Task: estimate the r²SCAN+rVV10 result for Ta-substituted 2H-MoSe₂ (P63/mmc, 3.12% of Mo replaced, N_Ta = 5.0×10²⁰ cm⁻³) (bulk layered crystal, periodic array of neutral dopants, at the undoped r2SCAN+rVV10 lattice, site symmetry -6m2) (remark: not checked against measurements).
Answer: average Ta nearest-neighbor distance 2.563 Å, deviation of the tantalum position from the ideal site 0.00 Å and ⟨d_NN⟩ of the replaced atom in the pure host 2.530 Å

Task: estimate the r2SCAN meta-GGA result for crystalline InGaZnO₄ (R3m) at a substitutional Ta doping level of 1.4×10²¹/cm³ (Ga-site fraction 11.1%) (crystal with Ga and Zn in separate layers, periodic array of neutral dopants, at the undoped r2SCAN lattice, site symmetry m) (remark: not checked against measurements; the cell's shape limits the site symmetry).
Answer: average Ta nearest-neighbor distance 1.925 Å, minimum nearest-neighbour distance of Ta 1.888 Å, maximum nearest-neighbour distance of Ta 1.991 Å, deviation of the tantalum position from the ideal site 0.00 Å and ⟨d_NN⟩ of the replaced atom in the pure host 1.932 Å